CsCl-type AgCd was studied in r2SCAN meta-GGA (remark: not checked against measurements; the lattice has imaginary phonons at 295 K in one or more functionals), where its Ag s-state weight in the summed PDOS at E_F equals 21 %, its Ag-p fraction of the projected DOS at the Fermi energy equals 24 %, its Ag-d fraction of the projected DOS at the Fermi energy equals 7 %, its Cd s-state weight in the summed PDOS at E_F equals 19 %, its Cd-p fraction of the projected DOS at the Fermi energy equals 28 % and its Cd-d fraction of the projected DOS at the Fermi energy equals 1 %. As-site Y (Y(As)) in arsenic triselenide in C2/m, no. 12 (Wyckoff position 4i, 6-fold coordinated by Se, average bond length 2.68 Å) was studied in r2SCAN+rVV10 (remark: this charge state isn't settled), where its nearest-neighbor Y-Se distance (charge state -2) equals 2.77 Å and its Y displacement from the ideal lattice site, charge state -2 equals 0.19 Å. An O atom (bonded to 3 Ga; 3.16 Å from the defect) at interstitial H (charge -1; as H on metal; nearest metals Ga at 1.5 Å, Ga at 2.7 Å, Ga at 2.9 Å, Ga at 3.1 Å and Ga at 3.4 Å) in amorphous Ga2O3 (a-Ga2O3) was studied in HSE06 on r2SCAN geometries (remark: such values missed their lab check; a learned potential made the glass; usually not the lowest form at this charge), where its NQCC C_Q for ¹⁷O equals 6.42 MHz. An O atom (bonded to 2 In and 2 Zn; 2.77 Å from the defect) at an O vacancy holding two H (charge 0; as two H on metals; the missing O was bonded to 2 In and 2 Zn; nearest metals Zn at 2.1 Å, In at 2.2 Å, Zn at 2.6 Å, In at 3.2 Å and Ga at 3.4 Å) in amorphous InGaZnO4 of low density (5.24 g/cm³) was studied in r2SCAN meta-GGA (remark: not checked against measurements; a learned potential made the glass; includes a lasting rearrangement of the glass; with the core hole its sign may differ), where its O 1s binding energy shift in the initial-state approximation, relative to the O mean in the pristine film equals 0.32 eV and its change in the atom's initial-state O 1s binding energy on introducing the defect equals -0.01 eV. Within transition-state theory with Eckart tunneling on PBE0-D3(BJ)//ωB97X-D3(BJ), the gas-phase reaction HfCpCl3 + Si(NH2)4 → Hf(NHSi(NH2)3)CpCl2 + HCl (second reactant: a molecular model of an amino group; surface modeled: silicon nitride) (remark: not checked against measurements; the pair has a much lower bound form, so the molecule may stay on the site instead; another of the model's groups binds in the highest saddle, which may lie too low) is found to have a base-10 logarithm of the limiting high-pressure rate constant k_∞ in cm³ molecule⁻¹ s⁻¹ at 100 °C of -15.9, a base-10 logarithm of the limiting high-pressure rate constant k_∞ in cm³ molecule⁻¹ s⁻¹ at 200 °C of -16.0, a base-10 logarithm of the limiting high-pressure rate constant k_∞ in cm³ molecule⁻¹ s⁻¹ at 300 °C of -16.2 and a base-10 logarithm of the limiting high-pressure rate constant k_∞ in cm³ molecule⁻¹ s⁻¹ at 400 °C of -16.3. Within r2SCAN+rVV10, AlN(0001) (0.75 ML NH2 and 0.25 ML NH3 filling the Al top sites) + 6.0 HF adsorbed per nm² (surface unit cell of 1.00 nm²) (remark: the polar slab has an unscreened field) is found to have a Q_Bader (mean, before modification) of surface Al that ends up bonded to 1 added F of 2.50 e, a mean QTAIM (Bader) atomic charge of surface Al in the modified surface, 1 added F attached of 2.53 e, a pre-modification average Al–N back-bond distance (bonds that remain unbroken) at surface Al sites that bind 1 added F of 1.893 Å and a mean bond distance from surface Al carrying 1 added F to its back-bonded N neighbors, intact bonds, after modification of 1.884 Å. Ti(OMe)4 adsorbed on α-cristobalite SiO2(101) with 2.4 OSiMe3 and 2.4 OH per nm² (molecular adsorption, coverage 0.61 nm⁻²) was studied in r2SCAN+rVV10 (remark: not checked against measurements; one of several forms of this termination; counts from the monomer, though the vapour can be largely dimers), where its ΔE_ads (negative means binding) equals -0.95 eV. neutral hydrolysis of the Hf–N bond of Hf(OH)3-NHHf(OH)3 (a model cluster for the oxidized hafnium nitride surface) in water (hydrolysis in pure H₂O, 3 explicit waters in addition to the reactants) was studied in ωB97M-V/SMD//B3LYP-D4 (remark: this method missed its lab check; the metal has fewer neighbors than in many solids, so may react far more easily than its film; the metal may hold too few waters; ωB97M-V's barriers on metals are below measured ones; forms with a further bridge, which can be much lower, were left out), where its gas-phase electronic energy component of the Gibbs free energy of activation at 25 °C equals 40.9 kJ mol⁻¹, its implicit-solvent correction to the activation free energy at 25 °C equals 22.3 kJ mol⁻¹, its zero-point energy contribution to the Gibbs free energy of activation at 25 °C equals -9.8 kJ mol⁻¹, its thermal enthalpy correction to ΔG‡ (excluding ZPE) at 25 °C equals 1.9 kJ mol⁻¹ and its −TΔS‡ at 25 °C equals -5.1 kJ mol⁻¹. Hf-site Ti (Ti(Hf)) in HZO in Pc, no. 7 (polar orthorhombic phase, Hf and Zr in alternate (001) planes, charge -1, spin 1/2, about C1 symmetry, nucleus: Hf with 7 O at 2.04 to 2.30 Å, 3.75 Å from the atom with the most spin) was studied in PBEsol on HSE06 geometries (remark: hardly checked against measurements for such a metal; the isotropic part lacks core polarization), where its A_iso(¹⁷⁷Hf) equals 1.43 MHz and its axial hyperfine constant b of hafnium-177 with A∥ = a + 2b equals 0.25 MHz. Within ωB97M-V/SMD//B3LYP-D4, the third intermediate in the aqueous cleavage of the Si-N bond of Si(NH2)2F-NHSiH3 (a cluster model of silicon nitride) by water (helped by acetic acid) (3 further explicit waters, etchant at 1 mol/L, associative path; at this point: adduct) is found to have a Si(central)–N(leaving) Wiberg index of 0.48, an intrinsic atomic orbital (IAO) charge on the Si center of 1.83 e, an IAO charge on the leaving N of -0.95 e and a Wiberg bond order of the new Si–O bond of 0.78. Within r2SCAN meta-GGA, an O atom (bonded to 4 In; 3.01 Å from the defect) at an O vacancy (charge +2; the missing O was bonded to 3 In; nearest metals In at 2.2 Å, In at 2.3 Å, In at 2.3 Å, In at 3.6 Å and In at 3.6 Å) in amorphous In-Ga mixed oxide with a molar In-to-Ga ratio of 3:1 (remark: such values missed their lab check; a learned potential made the glass) is found to have a NQCC C_Q for ¹⁷O of 3.16 MHz and an electric-field-gradient (EFG) asymmetry η of 0.66. the surface reaction MoBr2* + H* ⟶ MoBr* + HBr* on the Mo(111) slab was studied in harmonic transition-state theory on RPBE//rev-vdW-DF2 (remark: probably too high; no saddle, and the path may rise further), where its log10 of the forward rate coefficient in s⁻¹ per surface site at 200 °C, for unit coverages of the reactants equals -11.2, its log10 of the forward rate coefficient in s⁻¹ per surface site at 300 °C, for unit coverages of the reactants equals -6.7, its log10 of the forward rate coefficient in s⁻¹ per surface site at 400 °C, for unit coverages of the reactants equals -3.5 and its 300 °C reverse rate constant per site at unit coverages, log10(k/s⁻¹) equals 12.5. Within ωB97M-V//r2SCAN+rVV10, tricarbonyl(trimethylenemethane)ruthenium adsorbed on a full inhibitor layer of acetic acid (bound by AcOH + OH* → C2H3O2* + H2O; 3.9 per nm²), less one molecule per cell, on amorphous Ta2O5 film surface with an areal OH density of 4.7/nm² (1.27 nm² surface unit cell) (remark: not checked against measurements; one patch of a glass that a learned potential made; the slab has a lower form) is found to have a molecular E_ads, negative for exothermic adsorption of -1.21 eV. Within r2SCAN+rVV10, an N atom (bonded to 2 H and C, and to Al of the surface) of intact adsorbed aniline on bare α-Al2O3(0001) (coverage 0.73 per nm²) is found to have a d_N-H of 1.02 Å, a d_N-C of 1.44 Å, a N–Al bond length to the surface of 2.03 Å and a height h above the top non-H atom of the adsorbate-free slab of 2.3 Å. One triplet O2 molecule in hydrogenated amorphous carbon (a-C:H) with 36% H (modelled as C96H54) was studied in transition-state theory on r2SCAN on r2SCAN+rVV10 geometries (remark: not checked against measurements; the glass is a bond-switching model; the search can miss sites where the gas takes an electron or reacts; may hold only below about 10^5 Pa; uncertain by an order of magnitude or more; a real film may be far more permeable; in some cells a lower path may be missing, or another electronic state may be lower, or the top is approximate, as no saddle converged), where its lg P at 25 °C (permeability P in mol/(m·s·Pa), dilute permeant, median over 5 cells) equals -42.1. Within RPBE, a symmetric Σ = 11 [1-10] tilt boundary on the (113) plane of b.c.c. Fe (remark: not checked against measurements) is found to have an ideal work of separation of 3.25 J m⁻².